Calculated properties

* NiCr2ZrO6 [Pc]: r²SCAN+U mean atomic volume 10.1 Å^3/atom
* Fr2BiCu3F11 [Cm]: r²SCAN+U mean atomic volume 17.0 Å^3/atom
* Ba3B2 [P4/mbm]: DFT (r2SCAN) magnetization M 0.00 μB per atom
* Fe2AgGe [P-3]: DFT (r2SCAN) formation energy from the elements 0.00 eV atom⁻¹
* Nb2C [P-3m1], ISPIN = 1: DFT (r2SCAN) theoretical density 7.75 g/cc, cohesive energy per atom 7.41 eV atom⁻¹, total density of states (TDOS) at E_F 0.274 per eV per atom [observed: Nb2C (Mo2C type, P-3m1): density 7.86 g/cm³ (pycnometer); Nb2C (hexagonal, P63/mmc): cohesive energy 8.1 eV per atom (atomization energy from thermochemical data at 298 K)]
* Zn3AlAs3 [P6_3/mmc]: the learned potential PET-MAD, at its own relaxed structure and not DFT's volume V after geometry optimisation with a machine-learned force field 19.94 Å^3/atom, MLFF-predicted E_form after MLFF relaxation -0.171 eV atom⁻¹, MLIP energy above competing phases (MLIP-relaxed structures) 168 meV atom⁻¹
* PdS2O7 [P-4n2]: vdW-DF-cx theoretical density 3.02 g/cc, energy above the convex hull of competing phases 76 meV atom⁻¹
* Hf7Fe6Ge6H8 [I4/mmm], double counting: fixed, bands: r2scan, kelvin: 600: r²SCAN+DMFT at 600 K with a fixed double counting magnetic-ion character at the poorer band edge in DMFT, set to 0 if gapless or if a wide band determines the gap 0.00 %